Simulation summary

crystal	space group	system	method	result
ordered Pd$_{2}$Ge$_{0.5}$Si$_{0.5}$	Pmmn	pressure: 4 GPa	r²SCAN	longest distance from Pd to its first shell of neighbours 2.877 Å; change in volume -2.265 %
CdCuO2	R3m	-	MACE-MPA-0 (machine-learned potential)	elastic constant C44 11.51 GPa; Poisson's ratio (Hill average) 0.415; longitudinal speed of sound in a polycrystal 4.516 km/s; transverse speed of sound in a polycrystal 1.720 km/s; elastic Debye temperature 239.7 K